B on C's site with added H near the interface of SiO2 on the polar faces of 4H-SiC, 1.3 Å into the 4H-SiC from interface 1, the Si face, (0001), of 4H-SiC against SiO2
functional: r2SCAN
remark: one site in one model; includes a wider rearrangement of the stack; its depth differs with its charge; not checked against measurements
detachment energy of hydrogen as a free atom, with the charge state staying at +1: 4.34 eV